DFT results

Cd₂Zn₃Se₃Te₂ (R3m), +0.5% biaxial strain in the (11-20) plane / HSE / calculated min. direct gap: 0.869 eV / energy relative to the unstrained structure: 0.410 meV per atom / mean biaxial stress (tension positive): 0.465 GPa
Au₂HgSiSe₂Te₂ (Fmm2) / HSE / calculated min. direct gap: 0.211 eV
ScYSe₃ (P2₁/m), on the lattice of ScBiSe3 / GGA-PBEsol / calculated min. direct gap: 1.038 eV
Ga3BAs4 (P-4m2), on the lattice of Ga3BP4 / GGA-PBEsol / calculated min. direct gap: 0.242 eV
Mg₃PCl₃ (Pm) / BEEF-vdW / calculated min. direct gap: 2.040 eV
ScInAl₂N₄ (P-4m2), at 5 GPa / DD-r2SCANH / calculated min. direct gap: 3.802 eV
CdPb3Te4 (Pmm2) / GGA-PBEsol (remark: doubtful: the gap is so narrow that the bands may be crossed or inverted) / calculated min. direct gap: 0.704 eV
Na₃WO₃F₃ (R3), -1.2% uniaxial strain along [0001] / AM05 / calculated min. direct gap: 4.602 eV
BeCdZn2Te4 (P-4m2) / HSE / calculated min. direct gap: 2.265 eV
TlLiMg₃O₄ (Cm) / HSE / calculated min. direct gap: 3.901 eV
Ca₂LaTaO₆ (C2/m), +3.38% shear strain between [100] and [010] / HSE / calculated min. direct gap: 4.834 eV
ZnGeAs₂ (Pna2₁) / r2SCAN+D3(BJ) / calculated min. direct gap: 0.680 eV [lab value: ZnGeAs2 (chalcopyrite, I-42d): band gap = 1.15 eV (at Γ)]